DFT results

Crystal, Space group, Case, Theory, Formation energy [eV/atom], experimental value
AlB3O3N(BO3), P-6, -, r2SCAN meta-GGA, -2.34, -
MgAl2O3(TeO3), R-3, -, r2SCAN+rVV10, -2.55, -
FeTiO3 (ferrous titanate), P-1, -, r2SCAN+U, -2.59, "FeTiO3 (ilmenite, R-3): formation enthalpy = -288.5 kcal/mol"
Ba6La2NiC, P-3m1, no spin, r2SCAN meta-GGA, 0.03, -
SrHgCd, P-6m2, -, r2SCAN meta-GGA, -0.47, -
KNi2Ge2, I4/mmm, -, r2SCAN meta-GGA, -0.17, -
Rb2CuInBr6, R3, -, r2SCAN+rVV10, -1.27, -
KMnCrSe2, Cccm, -, r2SCAN meta-GGA, -0.98, -
LiCoScF6, P312, -, r2SCAN+U, -3.40, -
As2O3, Cc, no spin, r2SCAN+rVV10, -1.29, "As2O3 (monoclinic (claudetite), P21/c): formation enthalpy = -654.8 kJ/mol (298 K)"
Pd2MnSn, P4/mmm, -, DFT (PBE), -0.29, -
AcAgSe2, I4/mcm, -, r2SCAN+rVV10, -1.45, -
Li3Cr5O8, Pm, -, r2SCAN+U, -2.11, -
BaPb(BO3)2, R-3, -, DFT (PBE), -2.13, -
K2Pb2Te3, I2_13, -, r2SCAN+rVV10, -0.79, -
RbLaBe4P4, P4/mmm, spin-paired calculation, r2SCAN meta-GGA, -0.74, -